1. KCuCoSe3 [P21/m]: DFT (r2SCAN) interband ε2 (3 eV) 4.5, interband ε2 (5 eV) 5.2
2. AlHf4C2Sb [#187]: DFT (r2SCAN) interband ε2 (3 eV) 9.6, interband ε2 (5 eV) 9.7
3. PuB4 [#127]: DFT (r2SCAN) interband ε2 (3 eV) 10, interband ε2 (5 eV) 8.9
4. PtCa2Ge [#38]: DFT (r2SCAN) interband ε2 (0.5 eV) 13, interband ε2 (0.75 eV) 8.4, interband ε2 (1 eV) 8.5, interband ε2 (1.25 eV) 13, interband ε2 (1.5 eV) 14, interband ε2 (2 eV) 13
5. Ir2MoSi3 [#26]: DFT (r2SCAN) interband ε2 (3 eV) 12, interband ε2 (5 eV) 13
6. Zn3Sc3C [#227]: DFT (r2SCAN) interband ε2 (3 eV) 11, interband ε2 (5 eV) 13
7. Rh7Sn [Fm-3m]: DFT (r2SCAN) interband ε2 (3 eV) 14, interband ε2 (5 eV) 5.0
8. GaMg2Sc [#123]: DFT (r2SCAN) interband ε2 (3 eV) 12, interband ε2 (5 eV) 8.5